At the DFT-PBEsol level, rhombohedral BiAs (space group #160) (constrained to the BiSb lattice) shows a mean nearest-neighbour distance of 2.902 Å and an average As-site bond length (6 nearest neighbors) of 3.209 Å. At the DFT-PBE level, SrHg (space group Pm-3m) shows a bulk elastic modulus of 28 GPa. At the DFT-PBEsol level, orthorhombic Ru2CoRh (space group #25) (remark: not the ground state) shows a density of states N(E) averaged over approximately EF ± 0.2 eV of 1.180 states/eV per atom, an average Fermi velocity of 3.418 10⁵ m/s, a spin polarization near the Fermi level of 4.98 %, a maximum local spin moment of 0.920 Bohr magnetons, a direction-averaged ωp of 6.342 eV and a direction-averaged ρλ of 5.320 10⁻¹⁶ Ω m². According to DFT-PBEsol, tetragonal RbInS2 (space group #122) (at p = 1.5 GPa) has a relative volume change of -6.307 %.